{"formula": "B3 Li4 N3 Te2", "sg": "P321", "xc": "a calculation of effective masses (r2SCAN on HSE06+D3's structure, without spin-orbit coupling)", "smallest principal value of the conduction-band effective mass tensor [mₑ]": 0.51, "effective electron mass mn* in the direction of largest mass [mₑ]": 18.5, "m*_DOS,e [mₑ]": 4.06, "vertical energy gap from the conduction band edge to the next band up [eV]": 0.36, "minimum interband spacing to the next-higher band over near-edge electron states [eV]": 0.00, "direction-averaged hole mass [mₑ]": 1.03}
{"formula": "H1 K1 S1 Si1", "sg": "P2₁/m", "xc": "r2SCAN+rVV10", "smallest principal value of the conduction-band effective mass tensor [mₑ]": 0.14, "effective electron mass mn* in the direction of largest mass [mₑ]": 24.69, "m*_DOS,e [mₑ]": 1.51, "vertical energy gap from the conduction band edge to the next band up [eV]": 0.72, "minimum interband spacing to the next-higher band over near-edge electron states [eV]": 0.66, "minimum eigenvalue of the hole effective-mass tensor [mₑ]": 0.28}
{"formula": "PbGeO₃ (lead metagermanate)", "sg": "R3̄", "xc": "r2SCAN+rVV10", "smallest principal value of the conduction-band effective mass tensor [mₑ]": 0.73, "effective electron mass mn* in the direction of largest mass [mₑ]": 1.85, "m*_DOS,e [mₑ]": 3.14, "vertical energy gap from the conduction band edge to the next band up [eV]": 1.26, "minimum interband spacing to the next-higher band over near-edge electron states [eV]": 0.92, "energy separation between the CBM and the opposite-spin conduction band edge [eV]": 0.00}